Crystal & Space group & System & Theory & Remark & Result \\
\hline
La$_4$PtSeTe$_2$ & Imma, No. 74 & - & PET-MAD-S 1.6 (machine-learned potential) & - & Debye temperature from elastic constants 201.7 K \\
Sn$_6$S$_2$SeTe$_3$(010) surface & C2/m, No. 12 & t$_{film}$ = 19.3 Å & hybrid DFT (HSE06) & doubtful: it includes the strain energy of another functional's geometry & γ$_{surf}$ 0.22 J/m^2 \\